First-principles data

magnesium replacing one host atom in the outermost plane of the molybdenum (110) surface
functional: BEEF-vdW on rescaled rev-vdW-DF2 geometries
remark: the same calculation in rev-vdW-DF2 missed its lab check on pure metals
substitution energy (Mg taken from solid Mg, Mo returned to solid Mo): -0.43 eV
segregation energy (from the like site 4.4 Å deep, negative if this site is favored): -1.18 eV

Sc-doped Ir(111) (one substitutional dopant, site 2.2 Å below the surface)
functional: RPBE on rescaled rev-vdW-DF2 geometries
remark: the same calculation in rev-vdW-DF2 missed its lab check on pure metals
substitution energy (Sc taken from solid Sc, Ir returned to solid Ir): -2.55 eV
segregation energy (from the like site 4.4 Å deep, negative if this site is favored): -0.64 eV